| Formula | Symmetry | Functional | Remark | Result |
|---|---|---|---|---|
| Li$_{5}$Fe$_{3}$O$_{8}$ | P2/m | r²SCAN | - | E$_{f}$ -1.88 eV/atom |
| Cs$_{3}$NiSiO$_{5}$ | P2$_{1}$/m | r²SCAN+U | the magnetic order is undecided | magnetic moment per atom 0.10 μB per atom |
| Mn4Te3S | R3m | GGA-PBE | - | volume 28.3 Å³/atom |
| RbCuTe | P63/mmc | r²SCAN+rVV10 | - | volume 30.2 Å³/atom |